Computed values

We ran BEEF-vdW on S1 Se2 Te1 Zr2 (Pm) (under uniaxial strain of +0.8% in the [001] direction) and found that its volume is 28.7 Å³ per atom.